Within rev-vdW-DF2, solid Ru(C5Me5)(C10H11) (C10H11 has SMILES [CH2-]C(C)=Cc1ccccc1) (P21/c molecular crystal with 4 formula units in the primitive unit cell) is found to have a mean Ru-C bond length of 2.209 Å, a shortest intermolecular C-H contact of 2.67 Å, a shortest intermolecular H-H contact of 2.15 Å and a shortest intermolecular C-C contact of 3.51 Å.
Within rev-vdW-DF2, solid Ru(C10H14)(C10H8) (C10H14 has SMILES CC1=CCC2C=CCC1C2, C10H8 has SMILES c1ccc2ccccc2c1) (P21/c molecular crystal with 4 formula units in the primitive unit cell) is found to have a mean Ru-C bond length of 2.229 Å, a shortest intermolecular C-H contact of 2.50 Å, a shortest intermolecular H-H contact of 2.16 Å and a shortest intermolecular C-C contact of 3.38 Å.